Computed values

formula & functional & result \\
\hline
2% tensile-strained CN/Ge4Si2/Br with a sheet electron concentration n_s = 20×10¹² cm⁻² & our DFT code (LDA, rigid bands) & Stark shift of the gap 5 meV; capacitance-equivalent thickness 1.93 nm \\
H/Si2Ge1/NC under 1% tensile strain at a hole sheet density of 2.45×10¹³ cm⁻² & Quantum ESPRESSO (PBE, charged gate) & Stark shift of the gap -98 meV \\
ultrathin H–Si2Ge1–H layer carrying 8×10¹² holes per square centimeter under 1.5% compression & our DFT code (LDA, rigid bands) & Stark shift of the gap -87 meV \\
F|Si3|H at −1% strain with 15×10¹² holes per cm² & r2SCAN & Stark shift of the gap 26 meV; gate voltage -3.28 V; capacitance-equivalent thickness 1.79 nm \\
H|Ge2Si1|H at −2% strain with 6×10¹² electrons per cm² & our DFT code (LDA, rigid bands) & Stark shift of the gap 72 meV; capacitance-equivalent thickness 1.75 nm \\
Br|Si2|CH3 at +2% strain with 12×10¹² electrons per cm² & Quantum ESPRESSO (PBE, charged gate) & Stark shift of the gap 26 meV; gate voltage 0.957 V; capacitance-equivalent thickness 1.43 nm \\
H|Si2|F at +0.5% strain with 7×10¹² holes per cm² & VASP (PBE, rigid bands) & Stark shift of the gap -31 meV; gate voltage -0.671 V; capacitance-equivalent thickness 1.75 nm \\
Br|Ge1Si1|H at −1% strain with 23.5×10¹² electrons per cm² & r2SCAN & Stark shift of the gap 78 meV; gate voltage 1.64 V; capacitance-equivalent thickness 1.43 nm \\
H|Si2|H with 14×10¹² holes per cm² & r2SCAN & Stark shift of the gap -6 meV; capacitance-equivalent thickness 1.72 nm \\
Cl|Si1Ge2Si2|NC at +1% strain with 24.5×10¹² holes per cm² & r2SCAN & Stark shift of the gap 127 meV \\
Br/Si2/Cl (ε = +1%, p_2D = 1.65×10¹³ cm⁻²) & VASP (PBE, rigid bands) & Stark shift of the gap 3 meV \\
F|Ge2|F at +1.2% strain with 10.5×10¹² electrons per cm² & r2SCAN & Stark shift of the gap -8 meV \\
ultrathin Cl–Si3–H layer carrying 8×10¹² holes per square centimeter under 1.5% compression & our DFT code (LDA, rigid bands) & Stark shift of the gap 18 meV \\
Br|Ge3Si2|Br at −2% strain with 20×10¹² electrons per cm² & VASP (PBE, rigid bands) & Stark shift of the gap 124 meV; capacitance-equivalent thickness 1.47 nm \\
CN|Ge4Si1|F at −3% strain with 18×10¹² electrons per cm² & Quantum ESPRESSO (PBE, charged gate) & Stark shift of the gap 58 meV; gate voltage -1.98 V; capacitance-equivalent thickness 1.77 nm \\
CN|Si1Ge1|H at +0.15% strain with 17×10¹² electrons per cm² & r2SCAN & Stark shift of the gap -30 meV; gate voltage -1.70 V; capacitance-equivalent thickness 1.71 nm \\
CN/Ge1Si1Ge4/CN slab at +2% strain and a sheet electron density of 2.0×10¹³ cm⁻² & r2SCAN & Stark shift of the gap -161 meV \\
H|Ge1Si2|CH3 at −1.5% strain with 17×10¹² holes per cm² & Quantum ESPRESSO (PBE, charged gate) & Stark shift of the gap 89 meV; capacitance-equivalent thickness 1.67 nm \\
Br|Ge2|Br at −1% strain with 5×10¹² holes per cm² & VASP (PBE, rigid bands) & Stark shift of the gap -6 meV; gate voltage -0.975 V; capacitance-equivalent thickness 1.53 nm \\
H|Si4Ge1Si1|F with 6×10¹² holes per cm² & VASP (PBE, rigid bands) & Stark shift of the gap -175 meV \\
F|Ge2|F at +0.5% strain with 5×10¹² electrons per cm² & VASP (PBE, rigid bands) & Stark shift of the gap -8 meV \\
Cl|Si6|Cl at −2.6% strain with 16×10¹² holes per cm² & r2SCAN & Stark shift of the gap -125 meV; gate voltage -2.16 V; capacitance-equivalent thickness 1.55 nm \\
CH3–Ge2Si1–H strained 1.5% in tension with an areal hole density of 8×10¹² cm⁻² & r2SCAN & Stark shift of the gap 23 meV; capacitance-equivalent thickness 1.72 nm \\
Cl|Si3Ge1Si1|NC at +1% strain with 24.5×10¹² holes per cm² & Quantum ESPRESSO (PBE, charged gate) & Stark shift of the gap -136 meV \\
H|Si2|H at +0.7% strain with 17×10¹² electrons per cm² & our DFT code (LDA, charged gate) & Stark shift of the gap -5 meV; gate voltage 2.02 V; capacitance-equivalent thickness 1.64 nm \\
H|Si3|Cl at −2.5% strain with 19.5×10¹² electrons per cm² & r2SCAN & Stark shift of the gap -47 meV \\
H|Si2|Br at −1.5% strain with 5×10¹² electrons per cm² & our DFT code (LDA, rigid bands) & Stark shift of the gap -36 meV \\
H|Si2|H with 15×10¹² electrons per cm² & our DFT code (LDA, rigid bands) & Stark shift of the gap -5 meV; gate voltage 1.94 V; capacitance-equivalent thickness 1.67 nm \\
Br|Si4|Br at −1% strain with 22×10¹² holes per cm² & VASP (PBE, rigid bands) & Stark shift of the gap -53 meV; gate voltage -2.13 V; capacitance-equivalent thickness 1.50 nm \\
NC|Si1Ge2Si1|F at +2% strain with 25×10¹² electrons per cm² & Quantum ESPRESSO (PBE, charged gate) & Stark shift of the gap -22 meV; gate voltage -0.810 V; capacitance-equivalent thickness 1.80 nm \\
NC|Si2|CN at +2% strain with 20×10¹² holes per cm² & our DFT code (LDA, charged gate) & Stark shift of the gap -2 meV; gate voltage -5.85 V; capacitance-equivalent thickness 1.65 nm \\
H|Si2|H at −1% strain with 15×10¹² holes per cm² & our DFT code (LDA, rigid bands) & Stark shift of the gap -5 meV; gate voltage -1.53 V; capacitance-equivalent thickness 1.68 nm \\